Formula, Symmetry, System, Theory, Remark, Result
Mo₃K₂As₃, "P-6m2, #187", "P_As (site 1 of 2), sublattice concentration 1/12", HSE06, -, average DOS within approximately ±0.4 eV of the Fermi level 0.307 states/eV per atom
Hf2ZrCoCu2Al3, Amm2, "(110) surface, 5.6 Å film", WC, doubtful: it includes the strain energy of another functional's geometry, surface energy γ 2.52 J/m2
CrVB₂, "Amm2, #38", "W_V, sublattice concentration 1/7", r²SCAN-L, doubtful: it includes the strain energy of another functional's geometry, ΔE_sub 1.14 eV
PdLa₂As, "Cmcm, #63", -, PBEsol, -, average DOS within approximately ±0.2 eV of the Fermi level 0.629 states/eV per atom
Ga₄InAs₅ (0 1 0), "Cm, #8", d_slab = 4.1 Å, BEEF-vdW, -, electron affinity (EA) 3.86 eV
TiTa₄C₅, "R-3m, #166", "Si_C (site 2 of 3), sublattice concentration 1/20", r2SCAN, -, ΔE_sub 4.09 eV
Hf3Zr2S6Te4, P1, "neutral Te-on-S antisite (site 6 of 6), 30-atom cell", BEEF-vdW, -, average DOS within approximately ±0.4 eV of the Fermi level 0.217 states/eV per atom
RuRh2Pt, I-4m2, "neutral Rh-on-Ru antisite, 32-atom cell", PBEsol, -, average DOS within approximately ±0.4 eV of the Fermi level 1.242 states/eV per atom
CaBi2SnO6, R3, "Ga substituting for Sn, 1 in 4", r2SCAN, -, ΔE_sub 1.39 eV
Sb₄Te₃ (11-20), "R-3m, #166", d_slab = 8.6 Å, BEEF-vdW, -, calculated Eg^dir 0.332 eV
Zn₂AgCu₃Si₂S₈, "C2, #5", -, PET-MAD-S 1.6+D3(BJ) (machine-learned potential), -, ΔEf -0.71 eV per atom
FeZrBa₂O₆, "I4/mmm, #139", "V_O⁰, supercell of 30 atoms", r2SCAN, -, "avg. 1NN radial relaxation around the defect (+ outward, − inward) 0.132 angstrom; maximum change in position of a host atom 0.292 angstrom"